Calculated properties

Within LDA on r²SCAN+rVV10 geometries, a substrate-free Hf0.5Zr0.5O2 film 6 cation layers thick, cut parallel to the (111) plane of the monoclinic P21/c crystal (Hf and Zr in alternate planes, bare, doped with 1 Ge for Hf per 49 Å² cell, dopants in the middle layers) (remark: not checked against measurements) is found to have a solution energy (rutile GeO2 consumed, monoclinic HfO2 formed) of 1.118 eV per Ge and an abs. change in face-to-face E_vac offset (doped vs. undoped) of 0.19 eV.